DFT results

| Crystal | System | Functional | Nuclear quadrupole coupling constant of ¹⁷O [MHz] | ∫(ρ↑ − ρ↓) dV over the atom's Voronoi cell [electrons] |
|---|---|---|---|---|
| m-HfO2 | Y substituting for Hf neighboring Zr substituting for Hf (Y_Hf–Zr_Hf), charge 0, spin 1/2, about C1 symmetry, nucleus: O with 3 Hf at 2.04 to 2.16 Å, 2.74 Å from the atom with the most spin | r2SCAN on HSE06 geometries | -1.51 | 0.085 |